First-principles data

Task: estimate the transition-state theory on ωB97M-V//r2SCAN+rVV10 result for the reaction O-H* + BCl3 → O-BCl2* + HCl on a-SiO2 with a surface OH coverage of 4.1 per nm² (1.45 nm² cell, gas at 10 Pa) (remark: not checked against measurements; one patch of a glass that a learned potential made; the slab has a lower form).
Answer: Arrhenius activation energy of desorption of the gaseous product (250 °C) 0.25 eV and log10 of the rate constant of desorption of the gaseous product in s⁻¹ (250 °C) 13.0

Q: What does transition-state theory on rev-vdW-DF2//r2SCAN+rVV10 give for the reaction N-H* + CoCp2 → N-Co(C5H5)* + CpH (CoCp2 = bis(cyclopentadienyl)cobalt) on amorphous Si3N4 with 4.3 NH2 and 4.3 NH per nm² (1.16 nm² cell, gas at 10 Pa) (remark: not checked against measurements; its edge-sharing tetrahedra may be unusually reactive; its electronic state is in doubt; one patch of a glass that a learned potential made; the slab has a lower form)?
A: The Arrhenius activation energy of desorption of the gaseous product (250 °C) is 1.71 eV and the log10 of the rate constant of desorption of the gaseous product in s⁻¹ (250 °C) is 2.9.

Q: What does transition-state theory on ωB97M-V//r2SCAN+rVV10 give for the reaction O-H* + RuCpEt(CO)2 → O-RuEt(CO)2* + CpH (RuCpEt(CO)2 = dicarbonyl(cyclopentadienyl)(ethyl)ruthenium) on a-HfO2 with a surface OH coverage of 6.7 per nm² (1.19 nm² cell, gas at 10 Pa) (remark: not checked against measurements; one patch of a glass that a learned potential made)?
A: The Arrhenius activation energy of desorption of the gaseous product (250 °C) is 0.72 eV and the log10 of the rate constant of desorption of the gaseous product in s⁻¹ (250 °C) is 10.5.